DFT results

We ran GGA-PBE on KB5C (No. 129) and found that its E_f is -0.14 eV atom⁻¹.

We ran GGA-PBE on YAu4In (No. 216) and found that its compression modulus is 106 GPa.

We ran r²SCAN on Cs2NaTlBr6 (No. 225) and found that its volume per atom is 36.0 Å³/atom.

When BiCuSe2 (No. 166) is calculated with r²SCAN, the calculated density is 7.97 g cm⁻³, the signed distance to the hull of all other phases (positive above) is 119 meV/atom and the cohesion energy is 3.02 eV atom⁻¹.